First-principles data

We ran rev-vdW-DF2 on the band of the C-C stretch of CH3 bonded to C (mixed with the rock of CH3 bonded to C; the higher in wavenumber of 2 such; 2 modes per cell) at the reacting site after the step N-H* + Hf(NEtMe)4 → N-Hf(NEtMe)3* + HNEtMe on β-Si₃N₄(0001) with NH₂ and NH coverages of 6.0 and 6.0 nm⁻² (1.5 nm² cell) (remark: the product may have lower forms) and found that its average bond length for the stretching mode is 1.535 Å. When the band of the Al-O stretch of OH bonded to two Al (mixed with the bend of OH bonded to two Al; one mode per cell) at the reacting site before the step O-H* + (O)2MoF4* → (O)3MoF3* + HF (earlier: MoF6 binds at O-H and loses F as HF, then the grafted group loses F as HF to another O-H) on hydroxylated alpha-Al₂O₃ (0001) carrying 15.3 × 10¹⁴ bridging OH/cm² (1.4 nm² cell) is calculated with rev-vdW-DF2, the average bond length for the stretching mode is 1.812 Å.